First-principles data

compound  symmetry  method  intrinsic spin Hall conductivity calculated with r²SCAN [ħ/e S/cm]  collinear spin Hall conductivity from r2SCAN with spins parallel to the spin current [ħ/e S/cm]
TlCu2Te2  I4/mmm, No. 139  r²SCAN, intrinsic part, bands filled at 300 K  41  127
TaAs  I41md, No. 109  r²SCAN, intrinsic part, bands filled at 300 K  -372  126
AuSn3Sb6  R-3m, No. 166  r²SCAN, intrinsic part, bands filled at 300 K  731  81
LaAgBi2  P4/nmm, No. 129  r²SCAN, intrinsic part, bands filled at 300 K  36  11
HfCu2P2  P-3m1, No. 164  r²SCAN, intrinsic part, bands filled at 300 K  -90  42